Compound; Space group; Case; Method; Strain perpendicular to the (001) plane [%]
KLaTi2O6; P4/mmm; -2.4% biaxial strain in the (001) plane; PBE; 1.983
SnCd3Se2Te2; P4mm, no. 99; +2% biaxial strain in the (001) plane; rev-vdW-DF2; -1.072
TiNiSi2; P4/mmm, no. 123; -3% biaxial strain in the (001) plane; PBEsol; 2.503
ScPb2NbO6; Amm2, no. 38; -2% biaxial strain in the (001) plane; PBEsol; 1.698
SrPbTi2O6; P4/mmm, no. 123; -1% biaxial strain in the (001) plane; r2SCAN; 0.733
Sr3ZrTi2O9; P4/mmm, no. 123; +0.8% biaxial strain in the (001) plane; PBE; -0.425
Co2ZrSi2; I4/mmm, no. 139; -1.5% biaxial strain in the (001) plane; PBEsol; 1.112
Mn3AgN; P-4m2, no. 115; -2% biaxial strain in the (001) plane; PBEsol; 1.182
W2Si3C5; I-4m2; -3% biaxial strain in the (001) plane; r2SCAN; 2.757
Ruddlesden–Popper Li2SrNb2O7; I4/mmm, no. 139; -1.5% biaxial strain in the (001) plane; PBEsol; 2.164
BiSb3Se3Te3; R3m, no. 160; +1.6% biaxial strain in the (001) plane; PBE+D3(BJ); -1.781
ordered Hf0.5Zr0.5O2; P-4m2, no. 115; +2.4% biaxial strain in the (001) plane; PBEsol; -0.893
Co2NiCu2Al5; P4mm, no. 99; -0.75% biaxial strain in the (001) plane; PBEsol; 0.879
CuAu-ordered GaAs0.5P0.5; P-4m2, no. 115; -3% biaxial strain in the (001) plane; PBEsol; 2.625
CaF2; P4_2/mnm, no. 136; +1.2% biaxial strain in the (001) plane; PBE; -0.826
CdSn3Cu2O6; P4mm, no. 99; -0.75% biaxial strain in the (001) plane; PBE+D3(BJ); 1.025
ordered Ba0.5Sr0.5HfO3; P4/mmm, no. 123; +1% biaxial strain in the (001) plane; PBE; -0.444
Ir5Sn7; I4mm; -3% biaxial strain in the (001) plane; PBE; 2.390
InGa3Al2N6; P-4m2, no. 115; +3% biaxial strain in the (001) plane; PBE; -3.467
stannite Cu2MnSnS4; I-42m, no. 121; +0.75% biaxial strain in the (001) plane; PBEsol; -1.017
InHF2; P4/mmm, no. 123; +1.5% biaxial strain in the (001) plane; PBE; -0.305
BaNi2P2; I4/mmm, no. 139; +1% biaxial strain in the (001) plane; PBE; -1.084
BaPt2S3; P41212; -0.8% biaxial strain in the (001) plane; PBE; 0.671
HgIn2Se4; I-4, no. 82; -1.5% biaxial strain in the (001) plane; PBE; 1.543
MnCoPt3Ni3; P-4m2, no. 115; -1.5% biaxial strain in the (001) plane; LDA; 1.649
BaPd2CTe; P4mm; -2% biaxial strain in the (001) plane; PBEsol; 2.442
Cd2HgS3; I-4m2, no. 119; -1% biaxial strain in the (001) plane; r2SCAN; 1.502
ordered SnSe0.25Te0.75; P4/mmm, no. 123; -4.5% biaxial strain in the (001) plane; PBEsol; 0.382
ordered Ge0.5Si2.5N4; I-4, no. 82; -1.5% biaxial strain in the (001) plane; PBE; 1.613
Co4Hf4Si7; I4/mmm, no. 139; -2% biaxial strain in the (001) plane; PBE; 1.062
KMgSb; P4/nmm; -3% biaxial strain in the (001) plane; PBE; 2.315
NiCuAl2; P4/mmm, no. 123; +4.5% biaxial strain in the (001) plane; PBE; -5.252